{"compound": "Cs2F5HfKO", "space_group": "I4mm, tetragonal", "method": "r²SCAN shifted to the HSE06 gap", "long-wavelength limit of the optical refractive index n∞": 1.55, "ε_inf": 2.42, "index of refraction at 589 nm": 1.57, "static electronic birefringence": 0.057, "optical birefringence at 589 nm": 0.061, "Vd": 68}